First-principles data

| formula | space group | case | experiment | functional | remark | ionisation energy [eV] |
|---|---|---|---|---|---|---|
| YSc2In2N5 | Immm | (010) surface, 4.7 Å film | - | PBEsol | - | 4.00 |
| rhombohedral MgHgSe<sub>2</sub>(11-20) surface | R3m, No. 160 | 4.3 Å thick film | - | HSE06@PBE | - | 6.45 |
| LiAlO2 | P41212 | (001) surface, 6.3 Å film | - | HSE06@PBE | - | 7.66 |
| wurtzite AgBr(11-20) surface | P6<sub>3</sub>mc, No. 186 | 13.1 Å thick film | AgBr (Fm-3m): ionisation energy = 6 eV (photoemission threshold) | PBE | - | 6.11 |
| ferroelectric NaNO<sub>2</sub>(100) surface | - | 8.9 Å thick film | - | PBEsol | - | 5.40 |
| MgO(001) surface | - | 8.4 Å thick film | MgO (Fm-3m): ionisation energy = 6.7 eV (MIES) | PBEsol | - | 5.28 |
| r-BN | - | two-dimensional crystal, 4-layer stack | - | LDA | doubtful | 6.14 |
| B1 PbSe(001) surface | - | 9.2 Å thick film | - | PBE+SOC | - | 4.32 |